DFT results

compound  symmetry  functional  result
rhombohedral cobalt chromium oxide CoCrO3  R-3  r2SCAN+U  electron mass (in the ab plane) 5.3 m_e; electron mass (along c) 3.4 m_e
orthorhombic strontium palladium fluoride Sr2PdF6  Cmce  DFT (r2SCAN)  electron mass (along c) 37 m_e; electron mass (along b) 38 m_e
orthorhombic calcium magnesium titanium oxide CaMg2Ti2O7  Cmc2_1  DFT (r2SCAN)  electron mass (along c) 0.63 m_e; electron mass (along b) 0.83 m_e; electron mass (along a) 47 m_e
monoclinic AtCs2O6Rb3  C2/m  DFT (r2SCAN)  electron mass (at 3° from the normal to the ab plane) 0.70 m_e; electron mass (along b) 0.83 m_e; electron mass (at 3° from a) 0.85 m_e